r²SCAN+rVV10 gives hexagonal barium oxide BaO (space group P6_3/mmc, No. 194) a largest Pockels coefficient of 0.00 pm/V, a largest n3r of 0.00 pm/V and a largest n3r over the permittivity along the field of 0.00 pm/V.

r²SCAN gives α-GaPO4 a largest Pockels coefficient of 0.70 pm/V, a largest n3r of 2.93 pm/V and a largest n3r over the permittivity along the field of 0.52 pm/V.

r²SCAN and r²SCAN+rVV10 predicts that chalcopyrite LiInTe2 (space group I-42d, No. 122) has a largest Pockels coefficient of 6.14 pm/V, a largest n3r of 98.9 pm/V and a largest n3r over the permittivity along the field of 10.8 pm/V.

r²SCAN gives monoclinic TlBiP2S6 (space group P2_1, No. 4) a largest Pockels coefficient of 23.1 pm/V, a largest n3r of 394 pm/V and a largest n3r over the permittivity along the field of 20.0 pm/V.

r²SCAN predicts that Y3CuGeS7 (space group P63) has a largest Pockels coefficient of 1.06 pm/V, a largest n3r of 19.3 pm/V and a largest n3r over the permittivity along the field of 1.18 pm/V.

r²SCAN and r²SCAN+rVV10 gives hexagonal ordered W0.75Mo0.25SeS (space group P-6m2, No. 187) a largest Pockels coefficient of 0.31 pm/V, a largest n3r of 16.7 pm/V and a largest n3r over the permittivity along the field of 1.17 pm/V.

r²SCAN gives orthorhombic YSi3N5 (space group P2_12_12_1, No. 19) a largest Pockels coefficient of 0.31 pm/V, a largest n3r of 3.34 pm/V and a largest n3r over the permittivity along the field of 0.27 pm/V.

r²SCAN and r²SCAN+rVV10 predicts that Ba2ScInS5 (space group Cmc21) has a largest Pockels coefficient of 2.14 pm/V, a largest n3r of 28.9 pm/V and a largest n3r over the permittivity along the field of 2.19 pm/V.

r²SCAN predicts that orthorhombic calcium tin oxide Ca3Sn2O7 (space group Cmc2_1, No. 36) has a largest Pockels coefficient of 0.93 pm/V, a largest n3r of 6.75 pm/V and a largest n3r over the permittivity along the field of 0.49 pm/V.

r²SCAN gives orthorhombic iron phosphide FeP4 (space group C222_1, No. 20) a largest Pockels coefficient of 1.16 pm/V, a largest n3r of 81.8 pm/V and a largest n3r over the permittivity along the field of 3.32 pm/V.

r²SCAN and r²SCAN+rVV10 gives wurtzite AlSb a largest Pockels coefficient of 2.01 pm/V, a largest n3r of 66.3 pm/V and a largest n3r over the permittivity along the field of 5.66 pm/V.

r²SCAN and r²SCAN+rVV10 predicts that PtP2S6 (space group C2) has a largest Pockels coefficient of 3.08 pm/V, a largest n3r of 97.1 pm/V and a largest n3r over the permittivity along the field of 8.58 pm/V.